First-principles data

| compound | symmetry | method | formation energy [eV per atom] |
|---|---|---|---|
| lanthanum bismuth vanadium oxide (LaBiV2O7) | Imma, No. 74 | PBE+U | -2.64 |